Computed values

[TASK] H interstitial near the amorphous HfO2/amorphous In2O3 interface, 2.1 Å into the amorphous In2O3 from interface 2, bonded to 1 O at charge +1, bonded to 1 In at charge -1 (remark: one site in one model; one charge is only metastable; includes a wider rearrangement of the stack; not converged with the cell's size; its depth differs with its charge; the same calculation in HSE06 missed its lab check): transition level above valence band of amorphous In2O3 (+1/-1) = 3.33 eV